orthorhombic CaMgSn (Pnma, #62) by r2SCAN => plasmonic FOM (−Re ε/Im ε) at 350 nm 0.61, power reflection coefficient at 350 nm 61 %, daylight transmittance at a film thickness of 10 nm 12 %, polarization-dependent reflectance difference (350 nm) 5 points
tetragonal BiSn$_2$Te$_2$ (I4/mmm, #139) by r2SCAN => plasmonic FOM (−Re ε/Im ε) at 350 nm 2.11, power reflection coefficient at 350 nm 79 %, daylight transmittance at a film thickness of 10 nm 14 %, polarization-dependent reflectance difference (350 nm) 4 points